transition-state theory on rev-vdW-DF2//r2SCAN+rVV10 run on amorphous SiO2 with 4.1 F per nm², reaction F* + RuO4 → RuO4F* (bound by one of its O in the place of that F), 1.45 nm² cell, gas at 10 Pa (remark: this method missed its lab check on sticking probabilities; one patch of a glass that a learned potential made; the saddle may be that of another motion; the slab has a lower form; with estimated vibrations) finished: log10 of the rate constant of the reaction from the adsorbed state in s⁻¹ (250 °C) = -3.5